First-principles data

Compound; Case; Method; Remark; Result
aqueous-phase scission of the silicon–oxygen bond in Si(OH)3-OSiH3 (a molecular model for SiO2) by HF; 1 M etchant, 6 more waters treated explicitly, associative channel; ωB97M-V/SMD//B3LYP-D4; this method missed its lab check; "Gibbs energy barrier at 25 °C (largest rise from the reactants or any minimum reached first) 56.1 kJ/mol; log10 of the Eyring rate per bond in s⁻¹ (25 °C, 1 mol/L of etchant) 3.0; log10 of the second-order Eyring rate constant per bond in L mol⁻¹ s⁻¹ (25 °C, dilute limit) 3.0"
aqueous-phase scission of the gallium–nitrogen bond in Ga(OH)2(H2O)-NH2 (a molecular model for GaN) by H3PO4; with 3 extra explicit water molecules and 1 M etchant, route where the new group first attaches to the metal; ωB97M-V/C-PCM//B3LYP-D4; "this method missed its lab check; the metal has fewer neighbors than in many solids, so may react far more easily than its film; the metal may hold too few waters; ωB97M-V's barriers on metals are below measured ones"; "Gibbs energy barrier at 25 °C (largest rise from the reactants or any minimum reached first) 59.6 kJ/mol; log10 of the Eyring rate per bond in s⁻¹ (25 °C, 1 mol/L of etchant) 2.3"
aqueous cleavage of the Si-Si bond of Si(SiH3)(PH2)(OH)-SiH3 (a cluster model of silicon with phosphorus) by water; +3 explicit H2O, pure H2O, associative; PBE0-D3(BJ)/SMD//B3LYP-D4; this method missed its lab check; "Gibbs energy barrier at 25 °C (largest rise from the reactants or any minimum reached first) 105.1 kJ/mol; log10 of the Eyring rate per bond in s⁻¹ (25 °C, in pure water) -5.6"
aqueous-phase scission of the Si-O linkage by HCl in the Si(CH3)(OH)2-OSiH3 cluster representing a low-κ SiCOH dielectric; direct mechanism without adduct formation, not the lowest-energy route found, 3 extra explicit waters, 1 mol L⁻¹ pre-associated etchant; r2SCAN-D4/SMD//B3LYP-D4; this method missed its lab check; Gibbs energy barrier at 25 °C (largest rise from the reactants or any minimum reached first) 93.9 kJ/mol
wet-etch reaction in which aqueous HF2⁻ breaks the Si-Si bond of silicon modeled as a Si(SiH3)F2-SiH3 cluster; 3 additional explicit water molecules, 1 M etchant, associative pathway, not the lowest path found; PBE0-D3(BJ)/SMD//B3LYP-D4; "this method missed its lab check; the vibrations don't confirm a saddle"; Gibbs energy barrier at 25 °C (largest rise from the reactants or any minimum reached first) 69.5 kJ/mol
cleavage of the Hf–O bond by aqueous F⁻ in the Hf(OH)3-OHf(OH)3 cluster model of HfO2; no further explicit waters, etchant at 1 mol/L, an alternative to the lowest path found, a path on which the metal first binds the new group; r2SCAN-D4/SMD//B3LYP-D4; "this method missed its lab check; the metal has fewer neighbors than in many solids, so may react far more easily than its film; the metal may hold too few waters; with so few waters the separated reactants lie too high, so the etchant seems too reactive; ωB97M-V's barriers on metals are below measured ones; forms with a further bridge, which can be much lower, were left out"; Gibbs energy barrier at 25 °C (largest rise from the reactants or any minimum reached first) 104.1 kJ/mol
cleavage of the Si–N bond by aqueous F⁻ in the Si(CH3)(OH)2-NHSiH3 cluster model of SiCN; 1 M etchant, 3 more waters treated explicitly, associative channel; LC-ωPBE-D3(BJ)/SMD//B3LYP-D4; "this method missed its lab check; ωB97M-V's Si-N barriers are far below those from measured etch rates"; "Gibbs energy barrier at 25 °C (largest rise from the reactants or any minimum reached first) 80.9 kJ/mol; log10 of the Eyring rate per bond in s⁻¹ (25 °C, 1 mol/L of etchant) -1.4"
NbO(OH)2-NHNbO(OH)2 + HF/H3O⁺ reaction (aq, Nb–N cleavage, cluster model of oxidized Nb nitride surface); 3 additional explicit water molecules, 1 M preassociated etchant, incoming ligand binds to the metal first; ωB97M-V/C-PCM//B3LYP-D4; "this method missed its lab check; the metal has fewer neighbors than in many solids, so may react far more easily than its film; the metal may hold too few waters; ωB97M-V's barriers on metals are below measured ones; forms with a further bridge, which can be much lower, were left out"; "Gibbs energy barrier at 25 °C (largest rise from the reactants or any minimum reached first) 52.9 kJ/mol; log10 of the Eyring rate per bond in s⁻¹ (25 °C, 1 mol/L of preassociated etchant) 3.5"
breaking of the silicon–silicon bond in Si(GeH3)2(OH)-SiH3 (a molecular model of SiGe) by the F⁻ ion in water; 3 additional explicit water molecules, 1 M etchant, associative pathway, not the lowest path found; ωB97M-V/SMD//B3LYP-D4; this method missed its lab check; Gibbs energy barrier at 25 °C (largest rise from the reactants or any minimum reached first) 69.6 kJ/mol
aqueous cleavage of the Si-O bond of Si(CH2SiH3)(OH)2-OSiH3 (a cluster model of a low-k film or a silane's monolayer) by H3PO4; 1 M etchant, 3 more waters treated explicitly, associative channel; LC-ωPBE-D3(BJ)/SMD//B3LYP-D4; this method missed its lab check; "Gibbs energy barrier at 25 °C (largest rise from the reactants or any minimum reached first) 82.5 kJ/mol; log10 of the Eyring rate per bond in s⁻¹ (25 °C, 1 mol/L of etchant) -1.7"
aqueous oxidation of the Si-H bond of SiH(SiH3)2-H (a cluster model of silicon) by H2O2 with F⁻; multi-step oxidation pathway, 3 extra explicit waters, 1 mol L⁻¹ pre-associated etchant; LC-ωPBE-D3(BJ)/SMD//B3LYP-D4; this method missed its lab check; "Gibbs energy barrier at 25 °C (largest rise from the reactants or any minimum reached first) 148.9 kJ/mol; log10 of the Eyring rate per bond in s⁻¹ (25 °C, 1 mol/L of preassociated etchant) -13.3"
breaking of the Si-O bond by H2O attack on Si(CH3)2(OH)-OSi(OH)3 (a molecular model of low-k organosilicate) in aqueous media; 3 further explicit waters, in pure water, a second alternative to the lowest path found, associative path; LC-ωPBE-D3(BJ)/SMD//B3LYP-D4; this method missed its lab check; Gibbs energy barrier at 25 °C (largest rise from the reactants or any minimum reached first) 142.6 kJ/mol